Computed values

1. Mn6CN2 (space group P-31m, trigonal), (11-20) facet, film thickness 4.7 Å: r2SCAN meta-GGA (remark: doubtful) E_vac − EF 3.53 eV
2. ThCdNAs (space group R-3m, rhombohedral): r2SCAN meta-GGA unit cell dimension a 4.192 angstrom, lattice constant c 33.01 angstrom
3. PtAuAl4 (space group P4/mmm, tetragonal), neutral vacant Au site (Va(Au)), supercell size: 24 atoms: AM05 mean density of states in a window of roughly ±0.4 eV centred on EF 0.390 states/eV per atom
4. AgNCO (space group P21/m), Bi substituting for C, 1 in 8: r2SCAN meta-GGA (remark: doubtful: it includes the strain energy of another functional's geometry) substitution energy E_sub 3.62 eV
5. Mg5Y (space group R32, rhombohedral), neutral vacant Y site (Va(Y)), supercell size: 24 atoms: HSE06 hybrid DFT mean density of states in a window of roughly ±0.4 eV centred on EF 0.500 states/eV per atom
6. Fe4Co (space group Fmmm, orthorhombic), (010) facet, film thickness 7.9 Å: MACE-MPA-0 (machine-learned potential) specific surface energy 2.42 J/m2
7. Ca4MgSn3 (space group C2/c, monoclinic), neutral interstitial N atom (N(i)), pure-element reservoirs, 32-atom supercell: DFT (PBEsol) defect formation enthalpy ΔHf -0.16 eV
8. Y3Pt8Cu (space group Cm, monoclinic), neutral Cu-on-Pt antisite (Cu(Pt)) (site 1 of 4), pure-element reservoirs, 36-atom supercell: PET-MAD-S 1.6 (machine-learned potential) defect formation enthalpy ΔHf 0.69 eV
9. Y3AgZn2 (space group P4/mmm, tetragonal), (110) facet, film thickness 10.0 Å: r2SCAN+D3(BJ) specific surface energy 1.35 J/m2
10. zinc oxide (space group Pm-3n, cubic), neutral O interstitial (O(i)), supercell size: 24 atoms, chemical potential limit: Zn-rich: revTPSS (remark: doubtful: it includes the strain energy of another functional's geometry) defect formation enthalpy ΔHf 4.05 eV
11. Ta2Nb7 (space group C2/m): r2SCAN meta-GGA unit cell dimension a 13.64 angstrom, b 4.668 angstrom, lattice constant c 5.489 angstrom, D_calc 10.35 g/cm³, average nearest-neighbor distance 2.838 angstrom, conventional-cell β 111.8 °
12. Rb2NiS2 (space group Immm): HISS computed Eg (direct) 3.696 eV